First-principles data

| formula | symmetry | method | remark | result |
|---|---|---|---|---|
| CaAs2 | No. 11 | SevenNet-0 (machine-learned potential) | doubtful: it relaxed to a cell whose proportions differ from the given one's by over 8% | shear modulus (Hill average) 18.96 GPa; Young's modulus (Hill average) 49.35 GPa; Poisson's ratio (Hill average) 0.301; longitudinal speed of sound in a polycrystal 3.873 km/s; transverse speed of sound in a polycrystal 2.065 km/s; elastic Debye temperature 239.3 K |
| CoPt2Cu2 | No. 160 | MACE-MPA-0 (machine-learned potential) | - | shear modulus (Hill average) 71.68 GPa; Young's modulus (Hill average) 191.1 GPa; elastic constant C11 328.3 GPa; elastic constant C12 148.4 GPa; elastic constant C13 117.0 GPa; elastic constant C33 301.0 GPa |
| Ti3RhCo2Ir6 | P2/m | DFT (r2SCAN) | - | shear modulus (Hill average) 160.7 GPa; Young's modulus (Hill average) 407.3 GPa; energy of mixing from Ti3RhCo8 and Ti3RhIr8 in the P2/m structure 11.10 meV/atom; Poisson's ratio (Hill average) 0.267; longitudinal speed of sound in a polycrystal 5.725 km/s; transverse speed of sound in a polycrystal 3.226 km/s |
| MoRu6Co3 | No. 156 | PET-OMat-S (machine-learned potential) | - | shear modulus (Hill average) 131.7 GPa; Young's modulus (Hill average) 334.0 GPa; elastic constant C11 426.6 GPa; elastic constant C12 152.9 GPa; elastic constant C13 140.3 GPa; elastic constant C33 437.6 GPa |
| ZrTaNi4 | No. 216 | PET-OMat-S (machine-learned potential) | - | shear modulus (Hill average) 66.38 GPa; Young's modulus (Hill average) 178.0 GPa; elastic constant C11 266.4 GPa; elastic constant C12 146.9 GPa; elastic constant C44 71.19 GPa; highest zone-centre vibration of the computed cell 361.8 cm⁻¹ |
| Mg5Pd4Ni | No. 123 | MACE-MPA-0 (machine-learned potential) | doubtful: it relaxed to a cell whose proportions differ from the given one's by over 8% | shear modulus (Hill average) 35.28 GPa; Young's modulus (Hill average) 93.27 GPa; elastic constant C11 110.3 GPa; elastic constant C12 75.80 GPa; elastic constant C13 76.04 GPa; elastic constant C33 108.7 GPa |
| Ti2Co6B | No. 225 | PET-OMat-S (machine-learned potential) | - | shear modulus (Hill average) 99.44 GPa; Young's modulus (Hill average) 256.6 GPa; elastic constant C11 335.2 GPa; elastic constant C12 138.2 GPa; elastic constant C44 100.0 GPa; Poisson's ratio (Hill average) 0.290 |
| YU3Bi4 | Pm-3m | PET-OMat-S (machine-learned potential) | - | shear modulus (Hill average) 23.01 GPa; Young's modulus (Hill average) 60.75 GPa; highest zone-centre vibration of the computed cell 136.2 cm⁻¹; energy of mixing from UBi and YBi in the Fm-3m structure 10.42 meV/atom; Poisson's ratio (Hill average) 0.320 |
| ordered Sn0.125Ge0.25Si0.625 | No. 111 | PET-OMAD-S (machine-learned potential) | - | shear modulus (Hill average) 41.66 GPa; Young's modulus (Hill average) 105.2 GPa; elastic constant C11 113.3 GPa; elastic constant C12 53.08 GPa; elastic constant C13 54.99 GPa; elastic constant C33 114.0 GPa |
| BaSr2La4O9 | No. 146 | MACE-MPA-0 (machine-learned potential) | - | shear modulus (Hill average) 21.90 GPa; Young's modulus (Hill average) 60.47 GPa; elastic constant C11 140.4 GPa; elastic constant C12 76.37 GPa; elastic constant C13 45.37 GPa; elastic constant C33 146.3 GPa |
| CaPd2In7 | No. 139 | PET-OMat-S (machine-learned potential) | - | shear modulus (Hill average) 23.47 GPa; Young's modulus (Hill average) 61.52 GPa; elastic constant C11 89.80 GPa; elastic constant C12 28.88 GPa; elastic constant C13 41.44 GPa; elastic constant C33 85.07 GPa |
| Cd2Zn4SSe5 | No. 8 | PET-OMat-S (machine-learned potential) | - | shear modulus (Hill average) 22.75 GPa; Young's modulus (Hill average) 59.63 GPa; highest zone-centre vibration of the computed cell 283.1 cm⁻¹; Poisson's ratio (Hill average) 0.310; longitudinal speed of sound in a polycrystal 4.050 km/s; transverse speed of sound in a polycrystal 2.123 km/s |
| NaHf3O6 | No. 8 | SevenNet-0 (machine-learned potential) | - | shear modulus (Hill average) 41.59 GPa; Young's modulus (Hill average) 113.0 GPa; highest zone-centre vibration of the computed cell 443.3 cm⁻¹; Poisson's ratio (Hill average) 0.358; longitudinal speed of sound in a polycrystal 4.729 km/s; transverse speed of sound in a polycrystal 2.226 km/s |
| Sr2Ir2Si5Ge | No. 38 | PET-MAD-S 1.6 (machine-learned potential) | - | shear modulus (Hill average) 49.07 GPa; Young's modulus (Hill average) 126.4 GPa; highest zone-centre vibration of the computed cell 388.3 cm⁻¹; energy of mixing from SrIrGe3 and SrIrSi3 in the I4mm structure -9.658 meV/atom; Poisson's ratio (Hill average) 0.288; longitudinal speed of sound in a polycrystal 4.885 km/s |
| FeAlO4 | I41md | DFT-PBEsol | not the ground state | shear modulus (Hill average) 109.0 GPa; Young's modulus (Hill average) 281.6 GPa; elastic constant C11 462.6 GPa; elastic constant C12 40.71 GPa; elastic constant C13 140.1 GPa; elastic constant C33 470.0 GPa |
| MgSc4AgZn2 | R-3m | MACE-MPA-0 (machine-learned potential) | - | shear modulus (Hill average) 31.23 GPa; Young's modulus (Hill average) 80.19 GPa; elastic constant C11 116.8 GPa; elastic constant C12 40.15 GPa; elastic constant C13 28.15 GPa; elastic constant C33 129.9 GPa |
| Cu4P4As3N5 | P1 | PET-MAD-S 1.6 (machine-learned potential) | - | shear modulus (Hill average) 50.13 GPa; Young's modulus (Hill average) 128.8 GPa; highest zone-centre vibration of the computed cell 1113 cm⁻¹; Poisson's ratio (Hill average) 0.285; longitudinal speed of sound in a polycrystal 5.735 km/s; transverse speed of sound in a polycrystal 3.144 km/s |
| M'-LuTaO4 | No. 13 | DFT-PBEsol | - | shear modulus (Hill average) 70.92 GPa; Young's modulus (Hill average) 183.4 GPa; Poisson's ratio (Hill average) 0.293; longitudinal speed of sound in a polycrystal 4.960 km/s; transverse speed of sound in a polycrystal 2.683 km/s; elastic Debye temperature 391.6 K |
| ZrAgAl | P63/mmc | EAM (force field) | doubtful: it relaxed to a cell whose proportions differ from the given one's by over 8% | shear modulus (Hill average) 27.80 GPa; Young's modulus (Hill average) 76.47 GPa; elastic constant C11 152.0 GPa; elastic constant C12 83.64 GPa; elastic constant C13 68.63 GPa; elastic constant C33 175.7 GPa |
| CdHg4SeTe4 | No. 44 | DFT-PBEsol | - | shear modulus (Hill average) 13.86 GPa; Young's modulus (Hill average) 37.59 GPa; Poisson's ratio (Hill average) 0.356; longitudinal speed of sound in a polycrystal 2.871 km/s; transverse speed of sound in a polycrystal 1.359 km/s; elastic Debye temperature 141.5 K |
| Ti2TaNbC4 | No. 99 | MACE-MPA-0 (machine-learned potential) | - | shear modulus (Hill average) 206.3 GPa; Young's modulus (Hill average) 505.6 GPa; elastic constant C11 576.1 GPa; elastic constant C12 217.4 GPa; elastic constant C13 135.2 GPa; elastic constant C33 634.2 GPa |
| TaNbAs4 | P1 | DFT (r2SCAN) | - | shear modulus (Hill average) 101.1 GPa; Young's modulus (Hill average) 244.0 GPa; Poisson's ratio (Hill average) 0.207; longitudinal speed of sound in a polycrystal 5.591 km/s; transverse speed of sound in a polycrystal 3.398 km/s; elastic Debye temperature 425.4 K |
| Cu2HPS4 | No. 1 | PET-OMAD-S (machine-learned potential) | - | shear modulus (Hill average) 29.07 GPa; Young's modulus (Hill average) 73.13 GPa; Poisson's ratio (Hill average) 0.258; longitudinal speed of sound in a polycrystal 4.906 km/s; transverse speed of sound in a polycrystal 2.803 km/s; elastic Debye temperature 367.1 K |
| ordered P2Se1.5S1.5 | No. 4 | PET-OMat-S+D3(BJ) (machine-learned potential) | doubtful: it relaxed to a cell whose proportions differ from the given one's by over 8% | shear modulus (Hill average) 14.10 GPa; Young's modulus (Hill average) 33.63 GPa; highest zone-centre vibration of the computed cell 467.0 cm⁻¹; energy of mixing from P2S3 and P2Se3 in the P21/c structure 3.897 meV/atom; Poisson's ratio (Hill average) 0.193 |